First-principles data

| crystal | functional | remark | result |
|---|---|---|---|
| tetragonal MoSi2 (110) deposited on cubic ZnSe (110) | r2SCAN+rVV10 with HSE06 band edges | this method failed a lab check: a barrier's change between two metals on one substrate | electron barrier 0.97 eV; hole barrier 1.38 eV |
| LaSi2 on Ge(001) | r²SCAN | - | interface energy 0.00 J/m² |
| Rh/BP (001) | r²SCAN | - | interface energy 0.21 J/m² |
| I4/mmm MoSi2(001) on C2/m CuNbO3(110) | r2SCAN+rVV10 | - | shortest distance across 1.67 Å; interface dipole -0.47 eV |
| WTeSe on HfNBr | r2SCAN+rVV10 with HSE06 band edges | this method failed a lab check: barrier for holes | hole barrier from the lower sheet into the upper -1.618 eV |
| 4H-structured SiC (11−20)–CuAu (101) interface | r2SCAN+rVV10 | this method failed its lab check | work of separation 2.71 J/m²; work of adhesion (at most twice the metal's surface energy) 2.71 J/m²; contact angle 22 degrees |
| orthorhombic SrH2 (001) covered by tetragonal HfSiO4 (100) | r2SCAN+rVV10 | - | work of separation 0.87 J/m²; shortest distance across 1.96 Å; interface dipole 1.47 eV |
| amorphous ZrO2/largely disordered AuTl interface, with 4.5 interfacial O atoms per nm² | r²SCAN | a learned potential made the glass; this method failed its lab check | effective work function 5.145 eV |
| Nb4N5/β-Ga2O3 (001) | r2SCAN with HSE06 band edges | this method failed its lab check | electron barrier 0.14 eV; hole barrier 4.04 eV |
| cubic V (100) covered by cubic HfIr3 (100) | r2SCAN+rVV10 | - | work of separation 6.22 J/m²; shortest distance across 2.40 Å; contact potential 1.29 eV |
| orthorhombic BiInO3 (100) covered by orthorhombic CrB4 (100) | r2SCAN+rVV10 | this method failed a lab check: work of separation | work of separation 2.93 J/m² |
| Sc3In on SiGe(110) | r2SCAN with HSE06 band edges | this method failed its lab check | electron barrier 0.31 eV; hole barrier 0.72 eV |